Computed values

PET-MAD predicts that Cs4Cu2PdS6 (C2/m) (temperature: 800) has a maximum minus minimum axial CTE (300–800 K, uMLIP MD) of 55.5 10⁻⁶/K.